First-principles data

When trigonal Mg4Hg4S7Se (space group P3m1) is calculated with HSE, the cell volume per atom is 25 Å³ per atom. We ran LAK on trigonal IrNiCuAl2 intermetallic (space group P3m1) (3 GPa) and found that its calculated band gap is 0.0 eV. When rhombohedral Ge3Si4C3 (space group R3m) is calculated with PET-OMat-S (machine-learned potential), the formation energy per atom is 0.4 eV atom⁻¹. We ran LDA on triclinic C10H11NTe (space group P-1) and found that its m_e* is 2.38 m_e. When monoclinic Cu2CdIn2Se5 (copper cadmium indium selenide) (space group Cm) ((001)-plane biaxial strain: +1.6%, cell clamped out of plane) is calculated with GGA-PBEsol, the energy difference ΔE with respect to the unstrained lattice is 5.032 meV per atom and the mean in-plane stress (negative in compression) is 1.956 GPa. We ran v2-sregTM on Co2Ga2Se5 (space group P-3m1) and found that its magnetization M is 0.2 μ_B/atom. When orthorhombic In3BSb4 (space group Amm2) is calculated with r²SCAN, the cell volume per atom is 31 Å³ per atom. When Y4AlBi5 (space group I4/m) is calculated with PET-OMAD-S (machine-learned potential) (remark: without LO-TO splitting), the highest Γ-point phonon frequency is 158 cm-1.